The reaction SiCl4 → SiCl3* + Cl* (opening one of the surface's Si-Si bonds) on Cl/Si(100)-(2×1) at one Cl per dimer atom (1.18 nm² cell, gas at 10 Pa) was studied in transition-state theory on rev-vdW-DF2//r2SCAN+rVV10 (remark: this method missed its lab check on sticking probabilities; the product can fall back, so it assumes a further step that takes 1 s), where its log10 of the net rate per site in s⁻¹ at 150 °C, for this reaction in the absence of competing ones equals -39.5, its log10 of the net rate per site in s⁻¹ at 250 °C, for this reaction in the absence of competing ones equals -31.9, its log10 of the net rate per site in s⁻¹ at 350 °C, for this reaction in the absence of competing ones equals -27.7 and its log10 of the net rate per site in s⁻¹ at 450 °C, for this reaction in the absence of competing ones equals -25.6.
The reaction [C2H2N3]* + MoO2Cl2 → Cl* + [C2H2N3]MoO2Cl at a full inhibitor layer of 1,2,4-triazole (bound by triazole + NH2* → C2H2N3* + NH3; 3.4 per nm²), less one molecule per cell, on NH2/NH-terminated amorphous Si3N4 (4.3 NH2/nm², 4.3 NH/nm²) (1.16 nm² cell, gas at 10 Pa) was studied in transition-state theory on rev-vdW-DF2//r2SCAN+rVV10 (remark: not checked against measurements; its edge-sharing tetrahedra may be unusually reactive; one patch of a glass that a learned potential made; the slab has a lower form; with estimated vibrations), where its log10 of the net rate per site in s⁻¹ at 250 °C, for this reaction in the absence of competing ones equals -14.7, its log10 of the net rate per site in s⁻¹ at 400 °C, for this reaction in the absence of competing ones equals -11.7 and its log10 of the net rate per site in s⁻¹ at 550 °C, for this reaction in the absence of competing ones equals -9.7.
The reaction O-H* + Ru(tmm)(CO)3 → O-Ru(CO)3(tmm·H)* (Ru(tmm)(CO)3 = tricarbonyl(trimethylenemethane)ruthenium) at a full inhibitor layer of bis(dimethylamino)dimethylsilane (bound by SiMe2(NMe2)2 + H* → SiC4H12N* + C2H7N; 0.7 per nm²) on methylated amorphous SiO2 with 2.8 Si-CH3/nm² and 1.4 OH/nm² (model of SiOCH) (1.45 nm² cell, gas at 10 Pa) was studied in transition-state theory on r2SCAN+rVV10 (remark: not checked against measurements; one patch of a glass that a learned potential made; the product can fall back, so it assumes a further step that takes 1 s; the slab may have a lower form; with estimated vibrations), where its log10 of the net rate per site in s⁻¹ at 150 °C, for this reaction in the absence of competing ones equals -19.5, its log10 of the net rate per site in s⁻¹ at 250 °C, for this reaction in the absence of competing ones equals -18.4 and its log10 of the net rate per site in s⁻¹ at 350 °C, for this reaction in the absence of competing ones equals -17.7.
The reaction O-[C3H9Si]* + Ru(EtCp)2 → O-Ru(EtCp)* + [C3H9Si]EtCp (Ru(EtCp)2 = bis(ethylcyclopentadienyl)ruthenium) at a full inhibitor layer of (dimethylamino)trimethylsilane (bound by SiMe3(NMe2) + H* → SiC3H9* + C2H7N; 3.4 per nm²), less one molecule per cell, on amorphous TiO2 with 4.1 OH per nm² (1.46 nm² cell, gas at 10 Pa) was studied in transition-state theory on HSE06-D3(BJ)//r2SCAN+rVV10 (remark: not checked against measurements; one patch of a glass that a learned potential made; with estimated vibrations), where its log10 of the net rate per site in s⁻¹ at 150 °C, for this reaction in the absence of competing ones equals -42.3, its log10 of the net rate per site in s⁻¹ at 250 °C, for this reaction in the absence of competing ones equals -34.6 and its log10 of the net rate per site in s⁻¹ at 350 °C, for this reaction in the absence of competing ones equals -29.3.
Within transition-state theory on r2SCAN+rVV10, the reaction [CH3S]* + HfCp(NMe2)3 → NMe2* + [CH3S]Hf(C5H5)(NMe2)2 (HfCp(NMe2)3 = (cyclopentadienyl)tris(dimethylamido)hafnium) at a full inhibitor layer of methanethiol (bound by MeSH → CH3S* + ½ H2; 6.3 per nm²), less one molecule per cell, on clean Ru(0001) (1.57 nm² cell, gas at 10 Pa) (remark: not checked against measurements; an unconfirmed saddle; the separated products may be too high; with estimated vibrations) is found to have a log10 of the net rate per site in s⁻¹ at 150 °C, for this reaction in the absence of competing ones of -22.4, a log10 of the net rate per site in s⁻¹ at 250 °C, for this reaction in the absence of competing ones of -19.4 and a log10 of the net rate per site in s⁻¹ at 350 °C, for this reaction in the absence of competing ones of -17.4.
Within transition-state theory on r2SCAN+rVV10, the reaction MoCl5 → MoCl4* + Cl* at a full inhibitor layer of benzenethiol (bound by PhSH → C6H5* + S* + ½ H2; 2.0 per nm²), less one molecule per cell, on bare W(110) (1.48 nm² cell, gas at 10 Pa) (remark: not checked against measurements; from a constrained structure, not a true saddle; with estimated vibrations) is found to have a log10 of the net rate per site in s⁻¹ at 250 °C, for this reaction in the absence of competing ones of 4.1, a log10 of the net rate per site in s⁻¹ at 400 °C, for this reaction in the absence of competing ones of 4.1 and a log10 of the net rate per site in s⁻¹ at 550 °C, for this reaction in the absence of competing ones of 4.0.
The reaction Mo(C6H6)2 → C12H11Mo* + H* (by C-H scission, on the surface's metal atoms) at a full inhibitor layer of bis(dimethylamino)dimethylsilane (bound by SiMe2(NMe2)2 → SiC4H12N* + C2H6N*; 1.1 per nm²), less one molecule per cell, on bare TiN(100) (1.78 nm² cell, gas at 10 Pa) was studied in transition-state theory on r2SCAN+rVV10 (remark: not checked against measurements; a structure isn't fully relaxed; assumes that the H is carried off; its electronic state is in doubt; with estimated vibrations), where its log10 of the net rate per site in s⁻¹ at 150 °C, for this reaction in the absence of competing ones equals -6.6, its log10 of the net rate per site in s⁻¹ at 250 °C, for this reaction in the absence of competing ones equals -5.3 and its log10 of the net rate per site in s⁻¹ at 350 °C, for this reaction in the absence of competing ones equals -4.4.
Within transition-state theory on HSE06-D3(BJ)//r2SCAN+rVV10, the reaction O-[C4H12NSi]* + MoCl5 → O-MoCl4* + [C4H12NSi]Cl at a full inhibitor layer of bis(dimethylamino)dimethylsilane (bound by SiMe2(NMe2)2 + H* → SiC4H12N* + C2H7N; 1.8 per nm²), less one molecule per cell, on OH-terminated amorphous Al2O3 (7.2 OH nm⁻²) (1.11 nm² cell, gas at 10 Pa) (remark: not checked against measurements; an unconfirmed saddle; one patch of a glass that a learned potential made; other bonds change too; the slab has a lower form; with estimated vibrations) is found to have a log10 of the net rate per site in s⁻¹ at 250 °C, for this reaction in the absence of competing ones of 4.0, a log10 of the net rate per site in s⁻¹ at 400 °C, for this reaction in the absence of competing ones of 4.1 and a log10 of the net rate per site in s⁻¹ at 550 °C, for this reaction in the absence of competing ones of 4.0.